DFT results

bare Cu(111) slab, surface Cu atom (bonded to 9 Cu, and to Ge of the adsorbate; level with the adsorbate-free surface's top heavy atom; one of 2 alike) beside intact adsorbed Ge2H6, surface concentration Γ = 1.14 nm⁻² by r2SCAN ΔSCF on r2SCAN+rVV10 geometries (remark: its lab check passed, but had no case like this; partly dissociated, with a bond stretched by over 18%; at best metastable, as a reacted form is lower) => core-level Cu 2p3/2 binding energy (from the Fermi level, calibrated to one measured line) 932.62 eV, core-level Cu 2p3/2 binding-energy shift (relative to the substrate's own line) -0.18 eV, initial-state part of the Cu 2p3/2 shift (relative to the substrate's own line) -0.33 eV, final-state (screening) part of the Cu 2p3/2 shift (relative to the substrate's own line) 0.15 eV